Simulation summary

At the r2SCAN meta-GGA level, the (11-20) surface of Sn2V4Nb3 (P-3m1, #164) (4.5 Å thick) shows a computed E_gap of 0.00 eV.